Pca2₁ HfO$_2$ with 6.25% Sn on the cation sites, (001) film at -2% biaxial strain, one quasi-random Hf30Sn2O64 cell, uniform polarization reversal through the tetragonal structure
functional: HSE06 on r²SCAN+rVV10 geometries
calculated band gap (at the transition state): 5.91 eV

orthorhombic Hf$_{0.5}$Zr$_{0.5}$O$_2$(100) slab supported on non-crystalline SiO$_2$, Si atom (bonded to 2 O at 1.65 to 1.74 Å, 1 Hf at 2.60 Å and 1 Zr at 2.76 Å; 1.0 Å from the defect's centre; 0.1 Å into the amorphous SiO2 from the interface) at an O vacancy (charge -2; 0.4 Å into the orthorhombic Hf0.5Zr0.5O2 from the interface) in a stack
functional: r²SCAN ΔSCF on HSE06 geometries
remark: atoms' shifts narrowly missed their lab check; one small model of the interface; the alloy is an ordered stand-in; the frozen core made Si's shifts 12% too large in test molecules
core-level Si 2p binding-energy shift (relative to the same atom without the defect): -4.13 eV

the reaction Al(CH3)2Cl* → Al(CH3)2* + Cl* on Al-terminated Al3Ti(110) precovered with 15.0 F per nm², 1.4 nm² cell
functional: r²SCAN+rVV10//rev-vdW-DF2
remark: the same calculation in rev-vdW-DF2 missed its lab check on clean surfaces' barriers; the layer has a lower arrangement that the search missed; the surface itself rearranges; the layer rearranges into a higher form than its reference, and a lower one may exist; may include a further rebuilding of the surface; any barrier to entering the layer is left out; only an estimate, as no saddle converged
energy of the transition state relative to the gas-phase reactant: -1.15 eV

corundum (Al$_2$O$_3$), S$_{\mathrm{O}}$ center, charge +4, S relaxed off the site, like an interstitial beside a vacancy, no free-carrier scattering, 1e20 defects/cm³, averaged over directions
functional: HSE06 (partly with r²SCAN force constants) + T-matrix and Boltzmann transport
remark: the same calculation in r2SCAN missed its lab check on dopants that give free carriers; the defect's scattering is probably a little low
lattice thermal conductivity at 300 K (with only the defect's force-constant change): 23.3 W/(m K)

splitting of surface-bound NH$_3$ into surface-bound NH$_2$ and one hydrogen adatom on rhodium (211) precovered with methylcyclopentadienyl at an areal density of 1.7 nm⁻², 1.78 nm² cell
functional: rev-vdW-DF2
remark: the layer has a lower arrangement that the search missed
N-H distance in the transition state (breaking bond): 1.42 Å
magnitude of the transition state's imaginary frequency (rigid slab): 1087 cm-1
net Bader charge on the adsorbate in the transition state: -0.07 e
zero-point correction to the forward barrier: -0.16 eV

alpha-SnO (P4/nmm), interstitial Si
functional: r²SCAN+rVV10 with HSE06 band edges + a hydrogenic model with r²SCAN's band mass
remark: an unsure finite-size correction; a lower state may be missing; this method missed its lab check
transition level above valence band (+2/+1): 0.23 eV
transition level below conduction band (+2/+1): 0.04 eV
transition level above valence band (+1/0): 0.26 eV
transition level below conduction band (+1/0): 0.01 eV

reaction CoH(PF3)4(g) + Si2H6(g) → CoSi2(s) + 4 PF3(g) + 7/2 H2(g)
functional: optB88-vdW//rev-vdW-DF2
remark: this method missed its lab check, putting depositions too far uphill
electronic reaction energy: 0.44 eV
reaction free energy with each gas at 1 bar (200 °C): -3.45 eV
reaction free energy with each gas at 1 bar (300 °C): -4.18 eV
reaction free energy with each gas at 1 bar (400 °C): -4.90 eV

initially bare Au(111), after adsorbing 3.4 F per nm², reaction F(g) → F(surface), 0.87 nm² cell
functional: rev-vdW-DF2//r²SCAN+rVV10
remark: r2SCAN+rVV10 missed its lab check
mean reaction energy (from zero up to this coverage): -2.87 eV

Si(CH$_3$)(OH)$_2$-OH + H2O reaction (aqueous, H$_3$PO$_4$-assisted, Si-O cleavage, low-k OSG cluster model), 3 further explicit waters, etchant at 1 mol/L, an alternative to the lowest path found, direct path with no adduct
functional: LC-ωPBE-D3(BJ)/SMD//B3LYP-D4
remark: this method missed its lab check
Gibbs energy barrier at 25 °C (largest rise from the reactants or any minimum reached first): 86.1 kJ/mol

bixbyite In$_2$O$_3$, Mo$_{\mathrm{In}}$-F$_{\mathrm{i}}$, charge +1, spin 1/2, on the In site with 6 O at a mean 2.19 Å, about C1 symmetry, nucleus: In with 6 O at 2.11 to 2.27 Å, 3.39 Å from the atom with the most spin
functional: DD-PBE0 on HSE06 geometries
quadrupole coupling eQVzz/h of ¹¹⁵In: 122 MHz
net spin on the atom (in its Voronoi cell): 0.005 electrons

amorphous InGaZnO4 (cooled at 3 K/ps), mean spectrum of 8 random O atoms, defect-free, quenched sample 6, 1 eV broadening, energy scale calibrated to ZnO's measured peak
functional: r²SCAN with a full core hole
remark: such values missed their lab check; a learned potential made the glass
onset of the O K-edge absorption (where the cross-section reaches 0.25 Mb): 532.03 eV
centroid of the O K-edge absorption (over 528 to 548 eV): 538.48 eV
peak energy of the O K-edge absorption (the only peak): 534.9 eV

zinc-blende CdTe (#216), H$_{\mathrm{i}}$ center, charge +1
functional: DFT-r2SCAN
Bader charge of Te (one atom 1.7 Å from the defect's centre): -0.09 e
Bader charge of Cd (one atom 2.4 Å from the defect's centre): 0.57 e
Bader charge of Cd (mean over 3 atoms 3.7 Å from the defect's centre): 0.59 e
Bader charge of Te (mean over 3 atoms 3.8 Å from the defect's centre): -0.58 e
Bader charge of Te (mean over 6 atoms 4.8 Å from the defect's centre): -0.59 e
Bader charge of Cd (one atom 4.9 Å from the defect's centre): 0.60 e

Al at the Rh(111)/N-terminated wurtzite AlN(000$\bar{1}$) coincidence interface, substituting on the most compressed Rh site, one solute atom per 0.75 nm², matched at 4:3 surface cells, rotated by 30°, AlN strained by -0.1% and -0.1%
functional: DFT-r2SCAN
remark: not checked against measurements; an idealized interface, with no sites tried inside the AlN
segregation energy from a substitutional site in bulk Rh (negative if bound): -0.12 eV

bare m-HfO$_2$(001) surface, surface Hf atom (bonded to 6 O; 0.9 Å below the adsorbate-free surface's top heavy atom) beside intact adsorbed BCl3, coverage 0.95 per nm²
functional: PBEsol ΔSCF on r²SCAN+rVV10 geometries
remark: its lab check passed, but had no case like this; the surface is metastable, as it has a lower form; its calibration, in a metal, may not carry over; at best metastable, as a reacted form is lower; a bond of the surface opens; less sure for a transition metal in a compound
core-level Hf 4f7/2 binding energy (from the vacuum level of the adsorbate-free surface, calibrated to one measured line): 21.74 eV

β-Si$_3$N$_4$ (#176), Mg$_{\mathrm{Si}}$-Ti$_{\mathrm{Si}}$, charge -1, spin 1/2, about C1 symmetry, nucleus: Ti with 4 N at 1.77 to 1.91 Å, part of the defect, 4.59 Å from the atom with the most spin
functional: DD-PBE0 on HSE06 geometries
net spin on the atom (in its Voronoi cell): -0.001 electrons

(V_O + H) complex near the interface of Al-doped HfO$_2$/SiO$_2$ on Si(001), 0.5 Å into the amorphous SiO2 from interface 2, the first interface of SiO2 with HfO2
functional: DFT-r2SCAN
remark: one site in one model; the passivant doesn't stay bonded at the defect; includes a wider rearrangement of the stack; not checked against measurements
binding energy (positive if bound) relative to interstitial H 2.4 Å into the amorphous SiO2 (Fermi level at the CBM of Si): -0.75 eV

a-In-Hf-Zn-O (In:Hf:Zn = 3:1:2) containing an H_i defect, charge +1, as a hydroxyl whose O is bonded to In at 2.11 Å, In at 2.22 Å, In at 2.37 Å, with the next O 1.62 Å from H
functional: DFT-r2SCAN
remark: a learned potential made the glass; this method's wavenumbers just missed their lab check
harmonic O-H stretch wavenumber: 2876 cm-1
O-H bond length: 1.007 Å
Bader charge of H: 0.62 e

wurtzite GaN, Si$_{\mathrm{Ga}}$-V$_{\mathrm{Ga}}$, charge -2, C1 symmetry, local vibrational mode: the 4th highest of 6 found about its light atoms, in a phonon gap
functional: DFT-r2SCAN
remark: the defect has a further local mode, which wasn't calculated
angle of the motion from the c axis (for the defect's Si): 78 degrees

one Co atom adsorbed on two Rh monolayers grown pseudomorphically on Ru(0001)
functional: transition-state theory on RPBE with PBEsol's prefactor
remark: not checked against measurements; the added element's arrangement is assumed
rate per path of hopping in the easiest direction (25 °C): 5.8e+08 s⁻¹
rate per path of hopping in the easiest direction (100 °C): 3.3e+09 s⁻¹
rate per path of hopping in the easiest direction (250 °C): 2.5e+10 s⁻¹
rate per path of hopping in the easiest direction (400 °C): 7.4e+10 s⁻¹

Al replacing Ga near the interface of an amorphous Al$_2$O$_3$ layer on amorphous InGaZnO$_4$, 6.3 Å into the amorphous InGaZnO4 from interface 1, at a site bonded to 4 O, Fermi level at the VBM of amorphous InGaZnO4, against fcc Al and α-Ga
functional: DFT-HSE06
remark: one site in one model; a hybrid's energy for a metal is a doubtful reference; not checked against measurements
formation energy (charge 0): -2.73 eV

fluorine-doped silicate glass (SiOF) with 7 at% F (Si$_{36}$F$_8$O$_{68}$ supercell), reaction Si-O + H2S → Si-SH + H-O of one molecule with one Si-O bond, mean over 3 typical bonds
functional: r²SCAN on r²SCAN+rVV10 geometries
remark: barely checked against measurements; the glass is a bond-switching model; probably about 0.2 eV too low, to judge by coupled cluster on molecules; at some sites the attacked bond doesn't fully break
transition-state energy (relative to the free gas and the empty glass): 2.44 eV
activation barrier (from the molecule's lowest state beside the bond): 2.34 eV

Al on W's site beside a vacancy of Se in free-standing monolayer 2H-WSe2
functional: r²SCAN+rVV10
remark: such values missed their lab check
transition level above valence band (-1/-2): 2.00 eV
transition level below conduction band (-1/-2): -0.30 eV
transition level relative to the vacuum level (-1/-2): -3.35 eV

amorphous ternary oxide containing indium and gallium in a mole ratio of 2 to 1, O atom (bonded to 2 In and 1 Ga; 2.79 Å from the defect) at interstitial H (charge -1; as a hydroxyl; nearest metals Ga at 2.3 Å, Ga at 2.4 Å, In at 2.6 Å, In at 2.8 Å and Ga at 3.0 Å)
functional: HSE06 on r²SCAN geometries
remark: such values missed their lab check; a learned potential made the glass; it may ionize in a larger cell; metals trap two of the electrons, and in HSE06 such forms are almost never as stable as charge +1; includes a lasting rearrangement of the glass
quadrupole coupling C_Q of ¹⁷O: 5.69 MHz

reactant complex (RC) of the protolysis CoCl$_2$(g) + HCOOH(g) → Co(HCOO)Cl(g) + HCl(g), quartet
functional: ωB97X-D3(BJ)
H-Cl distance (bond that the reaction forms): 2.01 Å
H-Cl Mayer bond order (bond that the reaction forms): 0.19

Ir_ad on fcc Ir(210), ideal cut
functional: r²SCAN + transition-state theory with r²SCAN vibrations
remark: this method missed its lab check; this ideal face wouldn't be stable in equilibrium
log10 of the defect's own diffusion coefficient in cm²/s at 300 °C (along [001]): -13.4

W(110) + 0.9 Cl nm⁻² (terrace), etch step *WO + *Cl → WOCl(g) (the W is an adatom, and takes Cl from the terrace), 1.13 nm² cell
functional: r²SCAN+rVV10
remark: not checked against measurements
reaction energy (to the adsorbed products, before desorption): -0.57 eV

dissociation of adsorbed CH$_2$C(CH)O into adsorbed CHC(CH)O and H on the Al/Ru-terminated RuAl(110) surface
functional: rev-vdW-DF2
remark: not checked against measurements
reaction energy (each species adsorbed separately): 0.39 eV

(0001) surface of α-quartz SiO$_2$ bearing 9.7 geminal silanols per nm², band of the symmetric Si-O stretch of OH bonded to Si (2 modes per cell) at the reacting site before the step O-H* + HfCl4 → O-HfCl3* + HCl, 1.4 nm² cell
functional: r²SCAN+rVV10
remark: not checked against measurements; less sure, as it couples to atoms that were held
infrared intensity (per cell, field normal to the surface): 130 km/mol

bare m-ZrO$_2$($\bar{1}$11) surface, C atom (bonded to H and 3 F) of intact adsorbed CHF3, coverage 0.75 per nm²
functional: r²SCAN on r²SCAN+rVV10 geometries
Bader charge of C (ground state): 1.71 e

an O vacancy with added N near the interface of amorphous SiO2 on monolayer MoS2, 1.8 Å into the amorphous SiO2 from interface 1
functional: HISS
remark: one site in one model; includes a wider rearrangement of the stack; not checked against measurements
binding energy (positive if bound) relative to a free N atom (Fermi level at the VBM of monolayer MoS2): 4.57 eV

vacant Ge site near the interface between a SiO$_2$ layer and the underlying Si$_{0.75}$Ge$_{0.25}$(001) held at the in-plane lattice constant of Si, 4.7 Å into the Si0.75Ge0.25 from interface 2, at a site bonded to 1 Ge + 3 Si
functional: TASK
remark: one site in one model; one charge is only metastable; the same calculation in HSE06 missed its lab check
transition level above valence band of Si0.75Ge0.25 (+2/+1): -0.60 eV

hexagonal La$_2$O$_3$ (#164), Si$_{\mathrm{La}}$-V$_{\mathrm{O}}$, charge 0, spin 1/2, on the O site with 4 La at a mean 2.39 Å, about Cs symmetry, nucleus: La with 6 O at 2.33 to 2.83 Å, 3.87 Å from the atom with the most spin
functional: PBEsol on HSE06 geometries
remark: this charge is never the stable one
net spin on the atom (in its Voronoi cell): 0.143 electrons